Simulation summary

Calculations on aqueous [Cu(C4H4O4)(H2O)2]⁻ (seesaw, singlet, ligand bound by 2 carboxyl O; ligand, in any protonation state: succinate) with B3LYP-D4/C-PCM with 12 explicit outer waters yield a mean bond length from Cu to the ligand's carboxyl O of 2.242 Å, a mean bond length from Cu to water of 2.158 Å, a number of hydrogen bonds donated to the outer waters of 4 and a number of hydrogen bonds accepted from the outer waters of 9.
Calculations on the reaction Sn(NMe3)* + 4 F* → Sn vacancy + SnF4(NMe3)(g) at a top Sn atom (originally bonded to 6 F) on (001) surface of SnF$_{4}$ (1.65 nm² slab cell) with rev-vdW-DF2//r²SCAN+rVV10 (remark: not checked against measurements) yield a desorption energy of the etch product of 3.80 eV.
Calculations on EtSH adsorbed on α-cristobalite SiO2(101) with 4.9 OCH3 per nm² (molecular adsorption, coverage 0.61 nm⁻²) with ωB97M-V//r²SCAN+rVV10 (remark: not checked against measurements; distant slab atoms move, so it may depend on the cell's size; at best metastable, as a reacted form is lower in r2SCAN+rVV10) yield an adsorption energy (negative if bound) of -0.47 eV.
With ωB97M-V/SMD//B3LYP-D4, we obtain for the aqueous cleavage of the Si-N bond of Si(NH2)2(OH)-NHSiH3 (a cluster model of silicon nitride) by H3PO4 (no further explicit waters, etchant at 1 mol/L, associative path) (remark: this method missed its lab check; probably overstates the barrier, as another protonated group would leave first; ωB97M-V's Si-N barriers are far below those from measured etch rates) a Gibbs energy barrier at 25 °C (largest rise from the reactants or any minimum reached first) of 40.7 kJ/mol and a log10 of the Eyring rate per bond in s⁻¹ (25 °C, 1 mol/L of etchant) of 5.7.